Calculated properties

With DFT (r2SCAN), we obtain for Cu2GaSeS2 (Cc) an energy of formation of -0.54 eV per atom.